Simulation summary

| Formula | Case | Functional | Remark | Harmonic wavenumber [cm-1] | Harmonic wavenumber with D in place of H [cm-1] |
|---|---|---|---|---|---|
| hydroxylated α-cristobalite SiO2(101) (single silanols, 4.9 OH/nm²) | band of the O-H stretch of weakly hydrogen-bonded OH bonded to Si (the higher in wavenumber of 2 such; one mode per cell) at the reacting site after the step Mg-O-H* + HfCl4 → Mg-O-HfCl3* + HCl (earlier: MgCp2 binds at O-H and loses Cp as CpH, then H2O replaces the grafted group's Cp with OH, releasing CpH), simulation cell of 1.6 nm² | r2SCAN+rVV10 | such values missed their lab check in r2SCAN+rVV10; the product may have lower forms | 3786 | 2758 |